First-principles data

Within mBEEF, Cu$_5$S (copper sulfide) in C2/m, No. 12 is found to have a density of states within about 0.2 eV of the Fermi level of 0.314 states/eV per atom.

intermetallic Ir$_3$Sn$_4$ in C2/m, No. 12 was studied in r²SCAN-L, where its density of states within about 0.2 eV of the Fermi level equals 0.538 states/eV per atom.

Within BEEF-vdW, In$_3$GaAs$_4$ (indium gallium arsenide) in I4/mmm, No. 139 (+1.6% biaxial strain parallel to (001), zero out-of-plane strain) is found to have a density of states within about 0.2 eV of the Fermi level of 0.592 states/eV per atom.

KHfCl$_3$ (potassium hafnium chloride) in P6$_3$/mmc, No. 194 was studied in r²SCAN+SOC (remark: doubtful), where its density of states within about 0.2 eV of the Fermi level equals 0.350 states/eV per atom.

InBiS$_2$ (indium bismuth sulfide) in C2/m, No. 12 was studied in HSE, where its density of states within about 0.2 eV of the Fermi level equals 0.120 states/eV per atom.

Within LAK, Pd (palladium) (+1.5% biaxial strain parallel to (111), zero out-of-plane strain) is found to have a density of states within about 0.2 eV of the Fermi level of 2.413 states/eV per atom, a mean Fermi velocity of 2.503 10⁵ m/s, an energy relative to the unstrained cell of 6.492 meV/atom and a mean in-plane stress, positive in tension of 3.923 GPa.

intermetallic CsCd$_4$Bi$_3$ in P4/mmm, No. 123 (+2.4% axial strain in the [110] direction) was studied in r²SCAN-L, where its density of states within about 0.2 eV of the Fermi level equals 0.128 states/eV per atom.

NbPt3 in I4/mmm (+2.4% biaxial strain in the (001) plane) was studied in r²SCAN (remark: doubtful: the average over energy may be far from the value at the Fermi level itself, and can even change the other way), where its density of states within about 0.2 eV of the Fermi level equals 0.442 states/eV per atom.

Within r²SCAN, intermetallic FeCo$_3$Ag in Cmcm, No. 63 is found to have a density of states within about 0.2 eV of the Fermi level of 0.742 states/eV per atom, a spin polarisation near the Fermi level of -61.59 % and a largest spin moment on one atom of 2.928 μB.

Within HSE, InGeBi in Cm, No. 8 is found to have a density of states within about 0.2 eV of the Fermi level of 0.382 states/eV per atom.

MgAuSn2 in Cmcm was studied in r²SCAN, where its density of states within about 0.2 eV of the Fermi level equals 0.389 states/eV per atom.

Within HISS+SOC, La2Ni4P3 in I-4m2 is found to have a density of states within about 0.2 eV of the Fermi level of 0.200 states/eV per atom.

intermetallic Mg$_2$RuAl in P6$_3$/mmc, No. 194 was studied in GGA-PBEsol, where its density of states within about 0.2 eV of the Fermi level equals 0.490 states/eV per atom.

Ba$_2$LaIrO$_6$ (barium lanthanum iridium oxide) in C2/m, No. 12 (biaxial ε$_∥$ = -1%, (001) plane) was studied in GGA-PBEsol, where its density of states within about 0.2 eV of the Fermi level equals 0.350 states/eV per atom, its spin polarisation near the Fermi level equals -90.62 %, its largest spin moment on one atom equals 0.837 μB, its energy relative to the unstrained cell equals 1.444 meV/atom and its mean in-plane stress, positive in tension equals -1.409 GPa.

intermetallic Hf$_3$Al in Pm$\bar{3}$n, No. 223 (lattice parameters set to Nb$_3$Al values) was studied in SG4, where its density of states within about 0.2 eV of the Fermi level equals 0.991 states/eV per atom.

ZrTiS$_2$ (zirconium titanium sulfide) in Pmma, No. 51 was studied in vdW-DF3-opt2, where its density of states within about 0.2 eV of the Fermi level equals 0.488 states/eV per atom.

Zr2O in P-3m1 (on the lattice of Ti2O) was studied in GGA-PBEsol, where its density of states within about 0.2 eV of the Fermi level equals 0.557 states/eV per atom and its mean Fermi velocity equals 3.931 10⁵ m/s.

Within r²SCAN, intermetallic Cu$_7$Pb in I4/mmm, No. 139 (lattice parameters set to Fe$_7$Pb values) is found to have a density of states within about 0.2 eV of the Fermi level of 0.289 states/eV per atom.

Within r²SCAN, intermetallic RhMn$_3$Ag$_2$ in Pm, No. 6 is found to have a density of states within about 0.2 eV of the Fermi level of 0.550 states/eV per atom, a spin polarisation near the Fermi level of -20.71 % and a largest spin moment on one atom of 4.285 μB.

Within r²SCAN, intermetallic VNi$_8$ in I4/mmm, No. 139 is found to have a density of states within about 0.2 eV of the Fermi level of 0.944 states/eV per atom, a spin polarisation near the Fermi level of -60.63 % and a largest spin moment on one atom of 0.491 μB.

La$_3$BiSe$_2$ (lanthanum bismuth selenide) in P$\bar{3}$m1, No. 164 (at 1.5 gigapascals) was studied in GGA-PBEsol, where its density of states within about 0.2 eV of the Fermi level equals 0.470 states/eV per atom.

Within HSE12s, CaPdAl6 in P4/mmm is found to have a density of states within about 0.2 eV of the Fermi level of 0.248 states/eV per atom.

intermetallic Cd$_3$In in Pm$\bar{3}$m, No. 221 was studied in rSCAN, where its density of states within about 0.2 eV of the Fermi level equals 0.329 states/eV per atom and its mean Fermi velocity equals 14.73 10⁵ m/s.

Within r²SCAN+SOC, Rh2MnIn in P4/mmm is found to have a density of states within about 0.2 eV of the Fermi level of 0.407 states/eV per atom, a largest spin moment on one atom of 3.980 μB and a largest orbital moment on one atom, in size of 0.013 μB.

Within vdW-DF-cx, CoB$_2$ (cobalt diboride) in Pmmn, No. 59 is found to have a density of states within about 0.2 eV of the Fermi level of 0.653 states/eV per atom.

LaRuSi2 in Cmcm (on the lattice of LaFeSi2) was studied in HSE, where its density of states within about 0.2 eV of the Fermi level equals 0.374 states/eV per atom.

Within r²SCAN, Mg$_2$GaN (magnesium gallium nitride) in R$\bar{3}$m, No. 166 is found to have a density of states within about 0.2 eV of the Fermi level of 0.241 states/eV per atom, a mean Fermi velocity of 6.450 10⁵ m/s, a shear modulus (Hill average) of 36.68 GPa, a Young's modulus (Hill average) of 93.30 GPa, an elastic constant C11 of 178.9 GPa and an elastic constant C12 of 46.54 GPa.

Within GGA-PBEsol, intermetallic RuCo$_2$NiAl$_2$ in P3m1, No. 156 is found to have a density of states within about 0.2 eV of the Fermi level of 0.860 states/eV per atom, a spin polarisation near the Fermi level of 6.11 %, a largest spin moment on one atom of 0.696 μB, a magnetocrystalline anisotropy (positive for an easy axis) of 0.068 meV/atom, a magnetocrystalline anisotropy per volume (positive for an easy axis) of 0.932 MJ/m³ and an orbital moment of the most magnetic element of 0.017 μB.

Lu2ZnSi2 in Immm was studied in optPBE-vdW, where its density of states within about 0.2 eV of the Fermi level equals 0.603 states/eV per atom.

Hf3TiAu6 in Amm2 was studied in GGA-PBEsol, where its density of states within about 0.2 eV of the Fermi level equals 0.789 states/eV per atom, its spin polarisation near the Fermi level equals -3.03 % and its largest spin moment on one atom equals 0.382 μB.

Within r²SCAN, La$_2$HfRh$_4$Si$_3$ (lanthanum hafnium rhodium silicide) in P$\bar{4}$m2, No. 115 (lattice parameters set to La$_2$HfRh$_4$Ge$_3$ values) is found to have a density of states within about 0.2 eV of the Fermi level of 0.490 states/eV per atom.

Within rSCAN, intermetallic Zr$_4$AuCu in I422, No. 97 is found to have a density of states within about 0.2 eV of the Fermi level of 1.257 states/eV per atom.